DFT results

crystal  space group  system  theory  remark  result
Ru(0001)-p(2×2)-O (θ = 1/4, hcp sites)  -  C atom (in C8H13Pt; bonded to 3 H and C) of the adsorbed product of the step Pt(MeCp)Me3 → Pt(MeCp)Me2* + Me*, adsorbed at a surface density of 0.99 × 10¹⁴ per cm²  PBEsol ΔSCF on r2SCAN+rVV10 geometries  not checked against measurements; the product may have lower forms; the hole is probably overscreened in this small cell; a charge-transfer final state, so the main line may lie higher  core-level C 1s binding-energy shift (relative to C bonded to 3 H and C in gaseous Pt(MeCp)Me3, after adding the adsorbate-free surface's work function) 0.23 eV
a-InGaZnO (In:Ga:Zn = 1:1:4)  -  O atom (bonded to 1 In, 1 Ga and 1 Zn; 3.40 Å from the defect) at an O vacancy (charge +2; the missing O was bonded to 2 Ga and 1 Zn; nearest metals Zn at 2.6 Å, Ga at 3.0 Å, Zn at 3.1 Å, Ga at 3.1 Å and In at 3.1 Å)  DFT (r2SCAN)  not checked against measurements; a learned potential made the glass; includes a lasting rearrangement of the glass; without the cell's charged background, about 0.2 eV higher per unit of positive charge; with the core hole its sign may differ  ΔEB(O 1s, initial state) with respect to the pristine-film O average -0.08 eV; initial-state contribution to the O 1s binding energy shift, referenced to the same atom with no defect present 0.13 eV
a-InGaZnO (In:Ga:Zn = 1:1:2)  -  In atom (bonded to 6 O at 2.06 to 2.29 Å), quenched sample no. 4, free of defects  DFT (r2SCAN)  such values missed their lab check, which had only other elements; a learned potential made the glass  ¹¹⁵In C_Q 165 MHz; EFG tensor asymmetry 0.29
NiCl2(C2H4) → NiCl2 + C2H4 (gas phase)  -  -  r2SCAN-D4//ωB97X-D3(BJ)  not checked against measurements  bond cleavage energy at 0 K 0.66 eV
gas-phase reaction Mg(iPr-fmd)2 → Mg(iPr-fmd) + iPr-fmd  -  iPr-fmd: N,N'-diisopropylformamidinato  ωB97M-V//PBE0-D3(BJ)  not checked against measurements  BDE_298 451.6 kJ mol⁻¹; Gibbs energy change on reaction at 298 K and 1 bar 388 kJ mol⁻¹; Gibbs energy change on reaction at 500 K and 1 bar 342 kJ mol⁻¹; Gibbs energy change on reaction at 700 K and 1 bar 296 kJ mol⁻¹
the reaction MoO(OH)Br2* → MoOBr2* + OH* on Mo(321)  -  -  harmonic transition-state theory on optB88-vdW//rev-vdW-DF2  the same calculation in rev-vdW-DF2 missed its lab check on barriers; a pose with a barely broken bond is lower; further bonds break past the saddle  log10 of the reverse rate coefficient in s⁻¹ per surface site at 300 °C, for unit coverages of the reacting species 5.9
a-InGaZnO4 at a low density of 5.24 g/cm³  -  In atom (bonded to 5 O; 3.14 Å from the defect) at an O vacancy holding one H (charge -1; as H on metal; the missing O was bonded to 2 Ga and 1 Zn; nearest metals Ga at 1.4 Å, Ga at 1.4 Å, Zn at 1.9 Å, Ga at 3.8 Å and In at 3.8 Å)  HSE06 on r2SCAN geometries  such values missed their lab check, which had only other elements; a learned potential made the glass; metals trap two of the electrons, and in HSE06 such forms are almost never as stable as charge +1  ¹¹⁵In C_Q 179 MHz
single gas-phase pair of neutral B and Al atoms  -  energies in the center-of-mass system, collision at zero impact parameter, lowest state found  scalar-relativistic LDA  not checked against measurements  minimum internuclear distance at a collision energy of 1 eV 1.477 Å; minimum internuclear distance at a collision energy of 3 eV 1.393 Å; minimum internuclear distance at a collision energy of 10 eV 1.205 Å; minimum internuclear distance at a collision energy of 30 eV 0.924 Å; minimum internuclear distance at a collision energy of 100 eV 0.636 Å; minimum internuclear distance at a collision energy of 300 eV 0.4382 Å
normal spinel MgAl2O4  -  Cu substitutional on Mg, Δμi = 0 for all elements, relative to the elemental phases  rev-vdW-DF2 with HSE06 band edges  not checked against measurements  ΔHf (EF = E_VBM + Eg/2) 5.28 eV; q minimizing the formation energy E_f(q) at EF = Eg/2 above the VBM 0.00 e
amorphous SiO2 film surface with an areal OH density of 4.1/nm²  -  reaction O-H* + Hf(NEtMe)4 → O-Hf(NEtMe)3* + HNEtMe (Hf(NEtMe)4 = tetrakis(ethylmethylamido)hafnium) at a full inhibitor layer of acetic acid (bound by AcOH + OH* → C2H3O2* + H2O; 3.4 per nm²), in-plane cell area 1.45 nm²  ωB97M-V//r2SCAN+rVV10  not checked against measurements; from a constrained structure, not a true saddle; one patch of a glass that a learned potential made; the slab has a lower form  transition-state energy relative to the separated reactants -0.52 eV; energy barrier with respect to the adsorbed state 0.56 eV
the reaction MoN(PF3)* → Mo(PF3)* + N* on Mo/N-terminated β-Mo2N(001)  -  -  rev-vdW-DF2  this method puts whole depositions too far uphill  surface reaction energy ΔE, each adsorbate in its own cell 0.32 eV
4H-SiC  -  O–vacancy defect pair (O_i–V_Si), 4H polytype, charge +1, spin 1/2, on the hexagonal site of Si, about Cs symmetry, nucleus: C with 4 Si at 1.88 to 1.89 Å, 2.88 Å from the atom with the most spin, mean of 2 alike  hybrid DFT (HSE06)  a lower, rearranged state exists  isotropic ¹³C hyperfine coupling constant 19.4 MHz; ¹³C anisotropic hyperfine parameter b (A∥ = a + 2b) 4.15 MHz; Voronoi spin population of the atom 0.039 electrons; local s-channel spin population (PAW-sphere projection) 0.003 electrons; Np↑ − Np↓ in the atom's PAW sphere 0.021 electrons
(2×1)-reconstructed Si(100) surface with each dimer atom capped by one H  -  F atom (bonded to Si of the surface; one of 3 alike) of reacted ClF3 (split into Cl (on Si) and 3 × F (on Si)), adsorbed at a surface density of 0.85 × 10¹⁴ per cm²  HSE06 ΔSCF on r2SCAN+rVV10 geometries  other products may be lower  F 1s core ionization energy (relative to the vacuum level of the surface with no adsorbate, calibrated using one experimental peak) 690.59 eV
gas-phase reaction GaMe2Et → GaHMe2 + C2H4  -  -  PBE0-D3(BJ)  -  imaginary frequency of the transition state (absolute value) 720 cm^-1; interatomic distance between carbon and hydrogen in the transition state, for the bond that breaks 1.699 Å; interatomic distance between gallium and carbon in the transition state, for the bond that breaks 2.178 Å; r‡(Ga···H), forming 1.673 Å
O3/C54-TiSi2(001) adsorption system with a bare substrate  -  coverage 0.64 per nm², reacted: split into 3 × O (on Si and Ti), 2 O-O bonds opened  r2SCAN+rVV10  may include a relaxation of the slab itself; the thin slab distorts; the surface is metastable, as it has a lower form  ΔEc,nl on adsorption (nonlocal dispersion term) -0.11 eV
amorphous HfO2 film surface with an areal OH density of 6.7/nm²  -  reaction O-H* + Hf(NEtMe)4 → O-Hf(NEtMe)3* + HNEtMe (Hf(NEtMe)4 = tetrakis(ethylmethylamido)hafnium) at a full inhibitor layer of butanethiol (bound by BuSH + OH* → C4H9S* + H2O; 3.3 per nm²), less one molecule per cell,, in-plane cell area 1.19 nm²  r2SCAN+rVV10  one patch of a glass that a learned potential made  d(H–N) of the reacting pair at the TS 1.47 Å; d(Hf–O) of the reacting pair at the TS 2.38 Å; d(O–H) of the reacting pair at the TS 1.09 Å; d(Hf–N) of the reacting pair at the TS 2.17 Å
the gas-phase reaction HfCpCl3 + HOSiH2OSiH2OH → Hf(OSiH2OSiH2OH)Cl3 + CpH  -  second reactant: a molecular model of a pair of neighbouring silanols; surface modeled: silica  transition-state theory with Eckart tunneling on ωB97M-V//ωB97X-D3(BJ)  not checked against measurements; a proton relay through the neighboring OH wasn't searched, and can be far lower; another of the model's groups binds in the highest saddle, which may lie too low  high-pressure-limit log₁₀(reaction efficiency per collision) at 100 °C -9.7; high-pressure-limit log₁₀(reaction efficiency per collision) at 200 °C -9.4; high-pressure-limit log₁₀(reaction efficiency per collision) at 300 °C -9.1; high-pressure-limit log₁₀(reaction efficiency per collision) at 400 °C -8.9
an isolated pair of neutral Ba and Ta atoms  -  lowest electronic state found, relative to the separate atoms  scalar-relativistic ωB97M-V  not checked against measurements; lacks spin-orbit coupling, which matters here  energy relative to the separated atoms at R = 1.2 Å 135.2 eV; energy relative to the separated atoms at R = 1.3 Å 90.50 eV; energy relative to the separated atoms at R = 1.4 Å 60.15 eV; energy relative to the separated atoms at R = 1.5 Å 39.95 eV; energy relative to the separated atoms at R = 1.6 Å 26.32 eV; energy relative to the separated atoms at R = 1.8 Å 11.02 eV
gaseous ZnH(SH)  -  name: hydrido(sulfanyl)zinc  B2GP-PLYP-D3(BJ)//ωB97X-D3(BJ)  not checked against measurements  first vertical ionization energy 9.66 eV; AIE 9.51 eV; adiabatic EA 0.09 eV; vertical detachment energy of the anion 0.99 eV
OSG network (SiCOH) of composition Si30C10O55H30 with a third as many CH3 groups as silicon atoms  -  reaction Si-O + NH3 → Si-NH2 + H-O of one molecule with one Si-O bond, at the bond giving the lowest saddle point located  rev-vdW-DF2 on r2SCAN+rVV10 geometries  barely checked against measurements; the glass is a bond-switching model; probably about 0.2 eV too low, to judge by coupled cluster on molecules  activation energy Ea from the lowest-energy pre-reaction state at the bond 0.96 eV
bixbyite In2O3  Ia-3, cubic  Mg–F defect pair (Mg_In–F_O), charge +1, spin 1/2, on the In site with 6 O at a mean 2.18 Å, about C1 symmetry, nucleus: In with 6 O at 2.13 to 2.30 Å, 4.83 Å from the atom with the most spin  DD-PBE0 on HSE06 geometries  the isotropic part lacks core polarization  A_iso(¹¹⁵In) -41.9 MHz; ¹¹⁵In dipolar hyperfine coupling T (A∥ = A_iso + 2T) 1.31 MHz
Al2Ti  Cmmm  0.2 at.% excess Ti, with the a axis shorter than b  r2SCAN + transition-state theory with r2SCAN vibrations  this method missed its lab check on diffusion in compounds; a lower path may exist  activation energy for net-transport (not tracer) diffusion of Al along the a axis at 300 °C 2.53 eV; base-10 logarithm of the net-transport diffusion coefficient of aluminum along [100], as distinct from its tracer value, in cm²/s at 100 °C -36.6; base-10 logarithm of the net-transport diffusion coefficient of aluminum along [100], as distinct from its tracer value, in cm²/s at 300 °C -24.7; base-10 logarithm of the net-transport diffusion coefficient of aluminum along [100], as distinct from its tracer value, in cm²/s at 400 °C -21.4; frequency factor D0 for net Al transport along a (not the tracer value) 0.004 cm²/s; activation volume of the non-tracer, net-transport diffusivity of Al in the [100] direction 0.85 atomic volumes
alpha-Al2O3  R-3c, rhombohedral  As substitutional on O, charge 0, spin 1/2, about C2 symmetry, nucleus: O with 4 Al at 1.80 to 2.17 Å, 2.82 Å from the atom with the most spin, mean of 2 alike  hybrid DFT (HSE06)  -  ¹⁷O Fermi contact term -8.37 MHz; b(¹⁷O) in A∥ = a + 2b -2.10 MHz; CQ(¹⁷O) 2.29 MHz; asymmetry parameter of the electric-field-gradient (EFG) tensor 0.84; Voronoi spin population of the atom 0.012 electrons; local s-channel spin population (PAW-sphere projection) 0.001 electrons
Cl substituting for Cu at the metastable form of the coincidence interface of Al-terminated θ-CuAl2(001) with N-terminated WC-type TaN(0001)  -  one solute atom per 1.08 nm², matched at 3:15 surface cells, rotated by 15°, TaN strained by 0.1% and -3.7%  DFT-PBEsol  the same calculation in r2SCAN missed its lab check; an idealized interface, with no sites tried inside the TaN; the clean interface may be only metastable; a lower structure may exist; the fracture surfaces are metastable; a lower, rearranged form isn't counted; the conductor would break within itself first  Rice-Wang ΔW_sep per solute, solute retained on the cleaved CuAl2 surface (< 0 embrittling) -1.17 eV